Simulation summary

Cd on Sn's site in free-standing monolayer 1T-SnSe2
functional: dielectric-dependent range-separated hybrid r2SCAN
remark: a charge is only barely stable; such values missed their lab check
(1+/2+) defect level above the top of the valence band: 0.90 eV
(1+/2+) defect level below the bottom of the conduction band: 1.46 eV
ε(+2/+1) − E_vac: -6.14 eV
(0/1+) defect level above the top of the valence band: 0.96 eV
(0/1+) defect level below the bottom of the conduction band: 1.40 eV
ε(+1/0) − E_vac: -6.08 eV

HfZrO4 (P-1), B on Hf's site, an ordered alloy
functional: hybrid DFT (HSE06)
remark: the host's gap may be too narrow; not checked against measurements
(1-/3+) defect level above the top of the valence band: 0.98 eV
(1-/3+) defect level below the bottom of the conduction band: 4.47 eV

adatom of S on free-standing monolayer WS2 (2H) under 2% biaxial compression
functional: r2SCAN+rVV10
remark: such values missed their lab check
(1-/0) defect level above the top of the valence band: 2.32 eV
(1-/0) defect level below the bottom of the conduction band: -0.21 eV
ε(0/-1) − E_vac: -3.55 eV

monoclinic Ga2O3, phosphorus interstitial defect
functional: r2SCAN with HSE06 band edges
remark: a lower state may be missing; the host's gap may be too narrow
(1-/1+) defect level above the top of the valence band: 3.27 eV
(1-/1+) defect level below the bottom of the conduction band: 0.92 eV

ordered Ga0.125Al0.875N (Cm, monoclinic), silicon dopant on a nitrogen site, ordered alloy, Wyckoff position 2a, neighbors: 3 Al + 1 Ga, mean distance 1.91 Å
functional: DD-RSH-CAM
remark: this method missed its lab check
(1+/2+) defect level above the top of the valence band: 1.96 eV
(1+/2+) defect level below the bottom of the conduction band: 4.02 eV
(0/1+) defect level above the top of the valence band: 2.52 eV
(0/1+) defect level below the bottom of the conduction band: 3.47 eV
(1-/0) defect level above the top of the valence band: 3.30 eV
(1-/0) defect level below the bottom of the conduction band: 2.68 eV

Ge on Mo's site in free-standing monolayer 2H-MoTe2
functional: rev-vdW-DF2
remark: such values missed their lab check
(0/1+) defect level above the top of the valence band: -0.08 eV
(0/1+) defect level below the bottom of the conduction band: 1.19 eV
ε(+1/0) − E_vac: -5.16 eV
(1-/0) defect level above the top of the valence band: 0.62 eV
(1-/0) defect level below the bottom of the conduction band: 0.49 eV
ε(0/-1) − E_vac: -4.46 eV

beta-Si3N4, vacancy–magnesium complex (V_N–Mg_Si), N site with 3 Si ligands, mean bond length 1.73 Å, net spin moment 1 μB when the charge is 0 and 0 μB when it is -1
functional: HISS
remark: one charge is never the lowest (negative U); this method missed its lab check
(1-/0) defect level above the top of the valence band: 1.56 eV
(1-/0) defect level below the bottom of the conduction band: 5.06 eV

2H-MoSe2, aluminum interstitial defect
functional: DD-RSH-CAM + a hydrogenic model with r2SCAN's band mass
remark: a lower state may be missing; this method missed its lab check
(0/1+) defect level above the top of the valence band: 1.33 eV
(0/1+) defect level below the bottom of the conduction band: 0.05 eV

diamond cubic Si, vacancy–tin complex (V_Si–Sn_Si), spin-polarized, total moment 1 μB at charge state -1 and 0 μB at charge state -2
functional: HISS
remark: it has rearranged away from the named sites; this method missed its lab check
(2-/1-) defect level above the top of the valence band: 1.14 eV
(2-/1-) defect level below the bottom of the conduction band: 0.27 eV

sapphire (Al2O3), yttrium dopant on an aluminum site, most favourable atomic arrangement for each defect charge
functional: HSEsol
remark: not checked against measurements
(0/1+) defect level above the top of the valence band: 0.37 eV
∂(ε(+1/0) − E_VBM)/∂P: -6 meV/GPa
pressure coefficient of the energy separation from the (+1/0) level up to the CBM: 55 meV/GPa

anatase TiO2 (I4_1/amd, tetragonal), cobalt interstitial defect
functional: r2SCAN with HSE06 band edges
remark: a lower state may be missing; less sure for a partly filled d or f shell; an unsure finite-size correction; the host's gap is unsure
(4+/5+) defect level above the top of the valence band: 0.52 eV
(4+/5+) defect level below the bottom of the conduction band: 3.11 eV

cubic BAs (F-43m), Mo on B's site
functional: G₀W₀@r2SCAN + r2SCAN relaxation energies
remark: less sure for a partly filled d or f shell; not converged with the cell's size; not checked against measurements
(1-/0) defect level above the top of the valence band: 1.45 eV

wurtzite GaN, tungsten interstitial defect, overall spin moment 2 μB when the defect charge is +2, 1 μB when it is +1, metastable arrangement when it is +1
functional: hybrid DFT (HSE06)
(1+/2+) defect level above the top of the valence band: 2.83 eV
(1+/2+) defect level below the bottom of the conduction band: 0.38 eV

4H-SiC, platinum interstitial defect, spin-polarized, total moment 1 μB at charge state -1 and 0 μB at charge state -2
functional: DFT (r2SCAN)
remark: this method missed its lab check
(2-/1-) defect level above the top of the valence band: 2.59 eV
(2-/1-) defect level below the bottom of the conduction band: 0.02 eV

Ti-substitutional S in freestanding ML TiS3
functional: dielectric-dependent range-separated hybrid r2SCAN
remark: such values missed their lab check
(0/1+) defect level above the top of the valence band: 0.16 eV
(0/1+) defect level below the bottom of the conduction band: 1.35 eV
ε(+1/0) − E_vac: -5.87 eV
(1-/0) defect level above the top of the valence band: 1.53 eV
(1-/0) defect level below the bottom of the conduction band: -0.03 eV
ε(0/-1) − E_vac: -4.49 eV

ordered Ge0.25Si0.75 (P-4m2, tetragonal), barium dopant on a germanium site, chemically ordered alloy
functional: r2SCAN with HSE06 band edges
remark: this method missed its lab check
(1-/0) defect level above the top of the valence band: 0.60 eV
(1-/0) defect level below the bottom of the conduction band: 0.33 eV